DFT results

[DFT (r2SCAN)] CrIrBe4 [F-43m, no. 216]: mean Bader atomic volume of chromium = 10.2 Å3, mean Bader atomic volume of iridium = 27.9 Å3, mean Bader atomic volume of beryllium = 2.3 Å3
[DFT (r2SCAN)] AgScW2O8 [C2/c, no. 15]: mean Bader atomic volume of silver = 16.9 Å3, mean Bader atomic volume of scandium = 8.5 Å3, mean Bader atomic volume of tungsten = 9.1 Å3, mean Bader atomic volume of oxygen = 13.0 Å3
[r2SCAN+rVV10] CsZnAmTe3 [Cmcm, no. 63]: mean Bader atomic volume of cesium = 39.3 Å3, mean Bader atomic volume of zinc = 16.7 Å3, mean Bader atomic volume of americium = 22.6 Å3, mean Bader atomic volume of tellurium = 47.0 Å3
[DFT (r2SCAN)] Y5BS4 [I4/m, no. 87]: mean Bader atomic volume of yttrium = 15.2 Å3, mean Bader atomic volume of boron = 25.6 Å3, mean Bader atomic volume of sulfur = 27.0 Å3